Computed values

[HSE06] single germanium vacancy near the boundary between SiO₂ and (001) Si₀.₅Ge₀.₅ pseudomorphically strained to silicon, distance into Si₀.₅Ge₀.₅ from interface 2: 3.3 Å, first coordination shell of 2 Ge and 2 Si (remark: one site in one model; one charge is only metastable; a nearby site is lower; a lower state of another sort isn't counted; includes a wider rearrangement of the stack; its rebonding leaves an atom further out short of a bond; not converged with the cell's size; this method missed its lab check): -1/-2 CTL relative to the Si₀.₅Ge₀.₅ VBM = 1.21 eV, CTL (-1/-2) depth below the Si₀.₅Ge₀.₅ CBM = -0.47 eV, Fermi level above the amorphous SiO₂ VBM at which charge states -1 and -2 have equal formation energy = 5.89 eV, E_C − E_t (-1/-2, a-SiO₂) = 1.58 eV